compound	system	method	remark	adsorption energy (negative if bound) [eV]
CHF3 on a (2×1)-O overlayer at threefold hollows on W(110), θ_O = 1/2 ML	molecularly adsorbed at 0.88 per nm²	rev-vdW-DF2	not checked against measurements	-0.24